{"formula": "Nb₄W₃", "case": "(0001) slab, t_film ≈ 13 Å, surface ∥ parent {111}_cubic", "xc": "DFT-HSE06", "E_vac − EF [eV]": 4.15}
{"formula": "TaRuGe", "sg": "P-6m2", "case": "(11-20) surface, 10.6 Å film", "xc": "WC", "E_vac − EF [eV]": 4.62}
{"formula": "Hf₂Ta₃VC₆(100) surface", "sg": "No. 12", "case": "slab thickness = 4.7 Å", "xc": "DFT-PBEsol", "E_vac − EF [eV]": 3.76}
{"formula": "Mo₂Sb₃(100) surface", "sg": "No. 12", "case": "slab thickness = 17.8 Å", "xc": "DFT-r2SCAN", "E_vac − EF [eV]": 4.94}
{"formula": "TaWC2", "case": "(11-20) film, about 7 Å thick, with Ti for the outermost Ta", "xc": "DFT-HSE06", "remark": "doubtful", "E_vac − EF [eV]": 4.22}
{"formula": "Ca₃Mg₄(0001) surface", "sg": "No. 176", "case": "slab thickness = 8.2 Å", "xc": "DFT (LDA)", "E_vac − EF [eV]": 2.46}
{"formula": "Hf₂N(10-10) surface", "sg": "No. 164", "case": "slab thickness = 16.7 Å", "xc": "rev-vdW-DF2", "E_vac − EF [eV]": 3.70}
{"formula": "CaNbIr₂Al(100) surface", "sg": "No. 119", "case": "slab thickness = 8.3 Å", "xc": "SG4", "E_vac − EF [eV]": 3.72}
{"formula": "Y₃Pt₂Ni(100) surface", "sg": "No. 11", "case": "slab thickness = 10.9 Å", "xc": "HISS", "E_vac − EF [eV]": 2.97}
{"formula": "CaMgAuAl", "sg": "C2/m", "case": "(001) surface, 15.1 Å film", "xc": "DFT-PBEsol", "E_vac − EF [eV]": 3.35}
{"formula": "FeIr₂Pt(100) surface", "sg": "No. 119", "case": "slab thickness = 3.8 Å", "xc": "DFT-PBEsol", "E_vac − EF [eV]": 5.20}
{"formula": "Ti₂TaC₂N(10-10) surface", "sg": "No. 164", "case": "slab thickness = 8.0 Å", "xc": "WC", "E_vac − EF [eV]": 3.72}